Si–N bond cleavage in the silicon nitride cluster model Si(OH)₃-NHSi(OH)₃ by two HF molecules in aqueous solution, 3 further explicit waters, etchant at 1 mol/L, its parts already together, associative path by ωB97M-V/SMD//B3LYP-D4 (remark: this method missed its lab check; the change with temperature is unreliable; ωB97M-V's Si-N barriers are far below those from measured etch rates) -> Gibbs energy barrier at 80 °C (largest rise from the reactants or any minimum reached first) 47.9 kJ/mol, log10 of the Eyring rate per bond in s⁻¹ (80 °C, 1 mol/L of preassociated etchant) 5.8
SiF₃-BH₃⁻ Si-B bond cleaved by OH⁻ in water (cluster model of boron-doped silicon), 3 further explicit waters, etchant at 1 mol/L, associative path by ωB97M-V/SMD//B3LYP-D4 (remark: this method missed its lab check; the change with temperature is unreliable; continuum solvation is poor at so high a charge) -> Gibbs energy barrier at 80 °C (largest rise from the reactants or any minimum reached first) 126.8 kJ/mol, log10 of the Eyring rate per bond in s⁻¹ (80 °C, 1 mol/L of etchant) -5.9